hexagonal BaTiO3 in P63/mmc (-1% uniaxial strain along [0001]) was studied in DFT (PBE), where its lattice parameter along the a axis equals 5.776 Å, its length of lattice vector c equals 13.91 Å, its ρ<sub>calc</sub> equals 5.782 g/cm³, its mean NN distance equals 2.148 Å, its minimum distance from O to its nearest neighbors equals 1.963 Å and its first-shell O bond distance (max.) equals 2.008 Å. In experiments on unstrained BaTiO3 (hexagonal, P63/mmc), a = 5.735, c = 14.05 Å and the density is 5.806 g/cm³.